Hf2CN (P-3m1), neutral C vacancy, 36-atom cell by LDA => electronic density of states near the Fermi level (within about 0.4 eV) 0.278 states/eV per atom